Computed values

[DFT (r2SCAN)] InGaS2 (P21/m): formation energy = -0.72 eV/atom
[r2SCAN+rVV10] CuGe3SbTe (P3m1, trigonal): formation energy = 0.00 eV/atom
[r2SCAN+rVV10] HgWO4 (Pca21): formation energy = -1.74 eV/atom [observed: HgWO4 (C2/c): formation enthalpy = -937 kJ/mol (298 K)]
[r2SCAN+rVV10] Li3SiSe4 (P-1, triclinic): formation energy = -0.98 eV/atom
[DFT (r2SCAN)] Na3PO4 (P213): formation energy = -2.32 eV/atom [observed: Na3PO4 (tetragonal, P-421c): formation enthalpy = -1917 kJ/mol (298 K)]
[r2SCAN+rVV10] Sr4Bi2Se (I-42d, tetragonal): formation energy = -1.45 eV/atom
[DFT (r2SCAN)] trizirconium tetranitride (C2/m, monoclinic): formation energy = -1.79 eV/atom
[HSE06+D3] KMo2O4F5 (P21/m): formation energy = -2.37 eV/atom
[DFT (r2SCAN)] Mg31HgO32 (Pm-3m), no spin: formation energy = -2.89 eV/atom
[r2SCAN+rVV10] K4MgI6 (R-3c, rhombohedral): formation energy = -1.55 eV/atom
[hybrid DFT (HSE06)] BaHf3V8O24 (P-1, triclinic): formation energy = -2.85 eV/atom
[DFT (r2SCAN)] LuCuSe2 (P63mc, hexagonal): formation energy = -1.35 eV/atom
[hybrid DFT (HSE06)] monoclinic Sr2CaWO6: formation energy = -2.84 eV/atom
[DFT (r2SCAN)] Sm4RhSn4 (C2/m): formation energy = -0.90 eV/atom
[r2SCAN+U] WTeO6 (R-3, rhombohedral): formation energy = -1.60 eV/atom
[DFT (r2SCAN)] BeGe2O5 (Pnnm, orthorhombic): formation energy = -2.06 eV/atom